Computed values

## O-site vacancy in amorphous quaternary In–Ga–Zn–O, In:Ga:Zn = 2:3:1, number of atoms: 174, sample index: 1
r²SCAN + transition-state theory results
remark: a learned potential made the glass; not checked against measurements
log10 of the defect's diffusivity in cm²/s (at 100 °C, Fermi level at the conduction band minimum, with trapping at charge 0): -23.7
log10 of the defect's diffusivity in cm²/s (at 200 °C, Fermi level at the conduction band minimum, with trapping at charge 0): -18.8
log10 of the defect's diffusivity in cm²/s (at 300 °C, Fermi level at the conduction band minimum, with trapping at charge 0): -15.7
log10 of the defect's diffusivity in cm²/s (at 400 °C, Fermi level at the conduction band minimum, with trapping at charge 0): -13.5

## oxygen vacancy in amorphous indium–zinc oxide (In:Zn atomic ratio 1:5), average over samples
HISS + transition-state theory with r²SCAN prefactors results
remark: a learned potential made the glass; not checked against measurements
log10 of the defect's diffusivity in cm²/s (charge +2, at 100 °C): -20.8
log10 of the defect's diffusivity in cm²/s (charge +2, at 200 °C): -16.6
log10 of the defect's diffusivity in cm²/s (charge +2, at 300 °C): -13.8
log10 of the defect's diffusivity in cm²/s (charge +2, at 400 °C): -11.9

## H interstitial defect in amorphous InGaZnO4, number of atoms: 168, sample index: 7
HSE06 + transition-state theory with r²SCAN prefactors results
remark: a learned potential made the glass; the activation energy is too high, to judge by measurements
log10 of the defect's diffusivity in cm²/s (charge +1, at 100 °C): -17.7
log10 of the defect's diffusivity in cm²/s (charge +1, at 200 °C): -14.3
log10 of the defect's diffusivity in cm²/s (charge +1, at 300 °C): -12.1
log10 of the defect's diffusivity in cm²/s (charge +1, at 400 °C): -10.5

## O-site vacancy in amorphous quaternary In–Ga–Zn–O, In:Ga:Zn = 2:1:3, number of atoms: 162, sample index: 4
HSE06 (relaxed in HSE06) + transition-state theory with r²SCAN prefactors results
remark: a learned potential made the glass; not checked against measurements; corrected for the glass's own relaxation
log10 of the defect's diffusivity in cm²/s (charge +2, at 100 °C): -22.3
log10 of the defect's diffusivity in cm²/s (charge +2, at 200 °C): -17.7
log10 of the defect's diffusivity in cm²/s (charge +2, at 300 °C): -14.8
log10 of the defect's diffusivity in cm²/s (charge +2, at 400 °C): -12.7

## H at an interstitial site in amorphous In-Ga-Zn oxide (In:Ga:Zn = 1:1:4 at. ratio), number of atoms: 156, sample index: 2
HSE06 + transition-state theory with r²SCAN prefactors results
remark: a learned potential made the glass; the activation energy is too high, to judge by measurements
log10 of the defect's diffusivity in cm²/s (charge +1, at 100 °C): -18.2
log10 of the defect's diffusivity in cm²/s (charge +1, at 200 °C): -14.4
log10 of the defect's diffusivity in cm²/s (charge +1, at 300 °C): -12.1
log10 of the defect's diffusivity in cm²/s (charge +1, at 400 °C): -10.5

## H at an interstitial site in amorphous In-Ga-Zn oxide (In:Ga:Zn = 4:2:3 at. ratio), number of atoms: 168, sample index: 4
DD-PBE0 + transition-state theory with r²SCAN prefactors results
remark: a learned potential made the glass; the activation energy is too high, to judge by measurements
log10 of the defect's diffusivity in cm²/s (charge +1, at 100 °C): -22.8
log10 of the defect's diffusivity in cm²/s (charge +1, at 200 °C): -18.0
log10 of the defect's diffusivity in cm²/s (charge +1, at 300 °C): -15.0
log10 of the defect's diffusivity in cm²/s (charge +1, at 400 °C): -12.8

## O-site vacancy in amorphous quaternary In–Ga–Zn–O, In:Ga:Zn = 1:2:1, number of atoms: 171, sample index: 7
HSE06 + transition-state theory with r²SCAN prefactors results
remark: a learned potential made the glass; not checked against measurements
log10 of the defect's diffusivity in cm²/s (charge +2, at 100 °C): -25.7
log10 of the defect's diffusivity in cm²/s (charge +2, at 200 °C): -20.6
log10 of the defect's diffusivity in cm²/s (charge +2, at 300 °C): -17.4
log10 of the defect's diffusivity in cm²/s (charge +2, at 400 °C): -15.1

## H at an interstitial site in amorphous In-Ga-Zn oxide (In:Ga:Zn = 1:3:6 at. ratio), number of atoms: 154, sample index: 4
HSE06 + transition-state theory with r²SCAN prefactors results
remark: a learned potential made the glass; the activation energy is too high, to judge by measurements
log10 of the defect's diffusivity in cm²/s (at 100 °C, Fermi level at the conduction band minimum, with trapping at charge -1): -18.6
log10 of the defect's diffusivity in cm²/s (at 200 °C, Fermi level at the conduction band minimum, with trapping at charge -1): -14.7
log10 of the defect's diffusivity in cm²/s (at 300 °C, Fermi level at the conduction band minimum, with trapping at charge -1): -12.2
log10 of the defect's diffusivity in cm²/s (at 400 °C, Fermi level at the conduction band minimum, with trapping at charge -1): -10.4

## an O vacancy in amorphous Ga-Zn oxide (Ga:Zn = 2:1), 168-atom sample no. 6
HISS + transition-state theory with r²SCAN prefactors results
remark: a learned potential made the glass; not checked against measurements; the highest saddle's energy is only estimated
log10 of the defect's diffusivity in cm²/s (at 100 °C, Fermi level at the conduction band minimum, with trapping at charge 0): -45.7
log10 of the defect's diffusivity in cm²/s (at 200 °C, Fermi level at the conduction band minimum, with trapping at charge 0): -36.2
log10 of the defect's diffusivity in cm²/s (at 300 °C, Fermi level at the conduction band minimum, with trapping at charge 0): -30.0
log10 of the defect's diffusivity in cm²/s (at 400 °C, Fermi level at the conduction band minimum, with trapping at charge 0): -25.7

## an O vacancy in amorphous Ga-Zn oxide (Ga:Zn = 1:5), 150-atom sample no. 7
r²SCAN + transition-state theory results
remark: a learned potential made the glass; not checked against measurements; corrected for the glass's own relaxation
log10 of the defect's diffusivity in cm²/s (charge +2, at 100 °C): -19.3
log10 of the defect's diffusivity in cm²/s (charge +2, at 200 °C): -15.6
log10 of the defect's diffusivity in cm²/s (charge +2, at 300 °C): -13.1
log10 of the defect's diffusivity in cm²/s (charge +2, at 400 °C): -11.3

## O-site vacancy in amorphous quaternary In–Ga–Zn–O, In:Ga:Zn = 3:1:2, number of atoms: 168, sample index: 6
DD-PBE0 + transition-state theory with r²SCAN prefactors results
remark: a learned potential made the glass; not checked against measurements; corrected for the glass's own relaxation; a lower path may be missing
log10 of the defect's diffusivity in cm²/s (at 200 °C, Fermi level at the conduction band minimum, with trapping at charge 0): -16.5

## H interstitial in amorphous In-Ga-O (In:Ga = 1:2), number of atoms: 180, sample index: 6
HSE06 (relaxed in HSE06) + transition-state theory with r²SCAN prefactors results
remark: a learned potential made the glass; the activation energy is too high, to judge by measurements
log10 of the defect's diffusivity in cm²/s (charge +1, at 100 °C): -17.3
log10 of the defect's diffusivity in cm²/s (charge +1, at 200 °C): -14.0
log10 of the defect's diffusivity in cm²/s (charge +1, at 300 °C): -11.9
log10 of the defect's diffusivity in cm²/s (charge +1, at 400 °C): -10.4

## an O vacancy in amorphous In-Ga oxide (In:Ga = 1:5), 180-atom sample no. 4
HSE06 (relaxed in HSE06) + transition-state theory with r²SCAN prefactors results
remark: a learned potential made the glass; not checked against measurements; corrected for the glass's own relaxation
log10 of the defect's diffusivity in cm²/s (at 100 °C, Fermi level at the conduction band minimum, with trapping at charge 0): -22.9
log10 of the defect's diffusivity in cm²/s (at 200 °C, Fermi level at the conduction band minimum, with trapping at charge 0): -18.1
log10 of the defect's diffusivity in cm²/s (at 300 °C, Fermi level at the conduction band minimum, with trapping at charge 0): -15.0
log10 of the defect's diffusivity in cm²/s (at 400 °C, Fermi level at the conduction band minimum, with trapping at charge 0): -12.7

## oxygen vacancy in amorphous indium–gallium oxide (In:Ga atomic ratio 3:1), number of atoms: 180, sample index: 6
DD-PBE0 + transition-state theory with r²SCAN prefactors results
remark: a learned potential made the glass; not checked against measurements; corrected for the glass's own relaxation
log10 of the defect's diffusivity in cm²/s (at 300 °C, Fermi level at the conduction band minimum, with trapping at charge 0): -12.1

## H at an interstitial site in amorphous In-Ga-Zn oxide (In:Ga:Zn = 3:1:1 at. ratio), average over samples
HSE06 (relaxed in HSE06) + transition-state theory with r²SCAN prefactors results
remark: a learned potential made the glass; the activation energy is too high, to judge by measurements
log10 of the defect's diffusivity in cm²/s (charge +1, at 100 °C): -18.5
log10 of the defect's diffusivity in cm²/s (charge +1, at 200 °C): -14.8
log10 of the defect's diffusivity in cm²/s (charge +1, at 300 °C): -12.4
log10 of the defect's diffusivity in cm²/s (charge +1, at 400 °C): -10.8

## H interstitial defect in amorphous Ga2O3, number of atoms: 180, sample index: 5
DD-PBE0 + transition-state theory with r²SCAN prefactors results
remark: a learned potential made the glass; the activation energy is too high, to judge by measurements; the highest saddle's energy is only estimated
log10 of the defect's diffusivity in cm²/s (at 100 °C, Fermi level at the conduction band minimum, with trapping at charge -1): -39.7
log10 of the defect's diffusivity in cm²/s (at 200 °C, Fermi level at the conduction band minimum, with trapping at charge -1): -31.5
log10 of the defect's diffusivity in cm²/s (at 300 °C, Fermi level at the conduction band minimum, with trapping at charge -1): -26.2
log10 of the defect's diffusivity in cm²/s (at 400 °C, Fermi level at the conduction band minimum, with trapping at charge -1): -22.4

## interstitial H in amorphous In-Ga-Zn oxide (In:Ga:Zn = 1:1:2), 162-atom sample no. 7
HISS + transition-state theory with r²SCAN prefactors results
remark: a learned potential made the glass; the activation energy is too high, to judge by measurements; corrected for the glass's own relaxation
log10 of the defect's diffusivity in cm²/s (charge +1, at 100 °C): -17.6
log10 of the defect's diffusivity in cm²/s (charge +1, at 200 °C): -14.1
log10 of the defect's diffusivity in cm²/s (charge +1, at 300 °C): -11.9
log10 of the defect's diffusivity in cm²/s (charge +1, at 400 °C): -10.4

## interstitial H in amorphous Ga-Zn oxide (Ga:Zn = 1:1), 162-atom sample no. 8
HISS + transition-state theory with r²SCAN prefactors results
remark: a learned potential made the glass; the activation energy is too high, to judge by measurements
log10 of the defect's diffusivity in cm²/s (charge +1, at 100 °C): -18.9
log10 of the defect's diffusivity in cm²/s (charge +1, at 200 °C): -15.1
log10 of the defect's diffusivity in cm²/s (charge +1, at 300 °C): -12.6
log10 of the defect's diffusivity in cm²/s (charge +1, at 400 °C): -10.9

## H at an interstitial site in amorphous In-Ga-Zn oxide (In:Ga:Zn = 2:1:2 at. ratio), number of atoms: 161, sample index: 3
r²SCAN + transition-state theory results
remark: a learned potential made the glass; the activation energy is too high, to judge by measurements
log10 of the defect's diffusivity in cm²/s (charge +1, at 100 °C): -15.4
log10 of the defect's diffusivity in cm²/s (charge +1, at 200 °C): -12.7
log10 of the defect's diffusivity in cm²/s (charge +1, at 300 °C): -10.9
log10 of the defect's diffusivity in cm²/s (charge +1, at 400 °C): -9.7

## oxygen vacancy in amorphous indium–zinc oxide (In:Zn atomic ratio 5:1), number of atoms: 174, sample index: 6
HSE06 + transition-state theory with r²SCAN prefactors results
remark: a learned potential made the glass; not checked against measurements
log10 of the defect's diffusivity in cm²/s (charge +2, at 100 °C): -18.3
log10 of the defect's diffusivity in cm²/s (charge +2, at 200 °C): -14.7
log10 of the defect's diffusivity in cm²/s (charge +2, at 300 °C): -12.3
log10 of the defect's diffusivity in cm²/s (charge +2, at 400 °C): -10.6

## oxygen vacancy in amorphous indium–zinc oxide (In:Zn atomic ratio 1:2), number of atoms: 156, sample index: 2
HISS + transition-state theory with r²SCAN prefactors results
remark: a learned potential made the glass; not checked against measurements; corrected for the glass's own relaxation
log10 of the defect's diffusivity in cm²/s (charge +2, at 100 °C): -16.5
log10 of the defect's diffusivity in cm²/s (charge +2, at 200 °C): -13.1
log10 of the defect's diffusivity in cm²/s (charge +2, at 300 °C): -11.0
log10 of the defect's diffusivity in cm²/s (charge +2, at 400 °C): -9.4

## O-site vacancy in amorphous quaternary In–Ga–Zn–O, In:Ga:Zn = 2:1:1, number of atoms: 171, sample index: 1
HISS + transition-state theory with r²SCAN prefactors results
remark: a learned potential made the glass; not checked against measurements; corrected for the glass's own relaxation
log10 of the defect's diffusivity in cm²/s (at 100 °C, Fermi level at the conduction band minimum, with trapping at charge 0): -24.8
log10 of the defect's diffusivity in cm²/s (at 200 °C, Fermi level at the conduction band minimum, with trapping at charge 0): -19.5
log10 of the defect's diffusivity in cm²/s (at 300 °C, Fermi level at the conduction band minimum, with trapping at charge 0): -16.1
log10 of the defect's diffusivity in cm²/s (at 400 °C, Fermi level at the conduction band minimum, with trapping at charge 0): -13.6

## H at an interstitial site in amorphous In-Ga-Zn oxide (In:Ga:Zn = 5:1:6 at. ratio), average over samples
r²SCAN + transition-state theory results
remark: a learned potential made the glass; the activation energy is too high, to judge by measurements
log10 of the defect's diffusivity in cm²/s (at 100 °C, Fermi level at the conduction band minimum, with trapping at charge -1): -15.9
log10 of the defect's diffusivity in cm²/s (at 200 °C, Fermi level at the conduction band minimum, with trapping at charge -1): -12.8
log10 of the defect's diffusivity in cm²/s (at 300 °C, Fermi level at the conduction band minimum, with trapping at charge -1): -10.8
log10 of the defect's diffusivity in cm²/s (at 400 °C, Fermi level at the conduction band minimum, with trapping at charge -1): -9.5

## H interstitial in amorphous In-Ga-O (In:Ga = 2:1), number of atoms: 180, sample index: 3
r²SCAN + transition-state theory results
remark: a learned potential made the glass; the activation energy is too high, to judge by measurements
log10 of the defect's diffusivity in cm²/s (charge +1, at 100 °C): -19.9
log10 of the defect's diffusivity in cm²/s (charge +1, at 200 °C): -15.9
log10 of the defect's diffusivity in cm²/s (charge +1, at 300 °C): -13.3
log10 of the defect's diffusivity in cm²/s (charge +1, at 400 °C): -11.4

## O-site vacancy in amorphous quaternary In–Ga–Zn–O, In:Ga:Zn = 1:4:1, average over samples
HSE06 (relaxed in HSE06) + transition-state theory with r²SCAN prefactors results
remark: a learned potential made the glass; not checked against measurements
log10 of the defect's diffusivity in cm²/s (at 100 °C, Fermi level at the conduction band minimum, with trapping at charge 0): -26.1
log10 of the defect's diffusivity in cm²/s (at 200 °C, Fermi level at the conduction band minimum, with trapping at charge 0): -20.8
log10 of the defect's diffusivity in cm²/s (at 300 °C, Fermi level at the conduction band minimum, with trapping at charge 0): -17.3
log10 of the defect's diffusivity in cm²/s (at 400 °C, Fermi level at the conduction band minimum, with trapping at charge 0): -14.8

## oxygen vacancy in amorphous gallium–zinc oxide (Ga:Zn atomic ratio 1:2), average over samples
HISS + transition-state theory with r²SCAN prefactors results
remark: a learned potential made the glass; not checked against measurements
log10 of the defect's diffusivity in cm²/s (at 100 °C, Fermi level at the conduction band minimum, with trapping at charge 0): -33.7
log10 of the defect's diffusivity in cm²/s (at 200 °C, Fermi level at the conduction band minimum, with trapping at charge 0): -26.6
log10 of the defect's diffusivity in cm²/s (at 300 °C, Fermi level at the conduction band minimum, with trapping at charge 0): -22.0
log10 of the defect's diffusivity in cm²/s (at 400 °C, Fermi level at the conduction band minimum, with trapping at charge 0): -18.8

## H at an interstitial site in amorphous In-Ga-Zn oxide (In:Ga:Zn = 3:2:1 at. ratio), number of atoms: 174, sample index: 2
HSE06 + transition-state theory with r²SCAN prefactors results
remark: a learned potential made the glass; the activation energy is too high, to judge by measurements
log10 of the defect's diffusivity in cm²/s (charge +1, at 100 °C): -15.5
log10 of the defect's diffusivity in cm²/s (charge +1, at 200 °C): -12.6
log10 of the defect's diffusivity in cm²/s (charge +1, at 300 °C): -10.7
log10 of the defect's diffusivity in cm²/s (charge +1, at 400 °C): -9.4

## oxygen vacancy in amorphous indium–zinc oxide (In:Zn atomic ratio 1:3), average over samples
HSE06 + transition-state theory with r²SCAN prefactors results
remark: a learned potential made the glass; not checked against measurements
log10 of the defect's diffusivity in cm²/s (at 100 °C, Fermi level at the conduction band minimum, with trapping at charge 0): -18.5
log10 of the defect's diffusivity in cm²/s (at 200 °C, Fermi level at the conduction band minimum, with trapping at charge 0): -14.8
log10 of the defect's diffusivity in cm²/s (at 300 °C, Fermi level at the conduction band minimum, with trapping at charge 0): -12.5
log10 of the defect's diffusivity in cm²/s (at 400 °C, Fermi level at the conduction band minimum, with trapping at charge 0): -10.8

## an O vacancy in amorphous In2O3, 180-atom sample no. 1
HSE06 + transition-state theory with r²SCAN prefactors results
remark: a learned potential made the glass; not checked against measurements; corrected for the glass's own relaxation; a lower path may be missing
log10 of the defect's diffusivity in cm²/s (charge +2, at 100 °C): -13.1
log10 of the defect's diffusivity in cm²/s (charge +2, at 200 °C): -10.7
log10 of the defect's diffusivity in cm²/s (charge +2, at 300 °C): -9.1
log10 of the defect's diffusivity in cm²/s (charge +2, at 400 °C): -8.0

## O-site vacancy in amorphous quaternary In–Ga–Zn–O, In:Ga:Zn = 1:3:2, average over samples
HSE06 + transition-state theory with r²SCAN prefactors results
remark: a learned potential made the glass; not checked against measurements
log10 of the defect's diffusivity in cm²/s (charge +2, at 100 °C): -22.7
log10 of the defect's diffusivity in cm²/s (charge +2, at 200 °C): -18.2
log10 of the defect's diffusivity in cm²/s (charge +2, at 300 °C): -15.2
log10 of the defect's diffusivity in cm²/s (charge +2, at 400 °C): -13.2

## H interstitial in amorphous In-Ga-O (In:Ga = 1:1), number of atoms: 180, sample index: 4
HISS + transition-state theory with r²SCAN prefactors results
remark: a learned potential made the glass; the activation energy is too high, to judge by measurements
log10 of the defect's diffusivity in cm²/s (charge +1, at 100 °C): -20.8
log10 of the defect's diffusivity in cm²/s (charge +1, at 200 °C): -16.5
log10 of the defect's diffusivity in cm²/s (charge +1, at 300 °C): -13.8
log10 of the defect's diffusivity in cm²/s (charge +1, at 400 °C): -11.9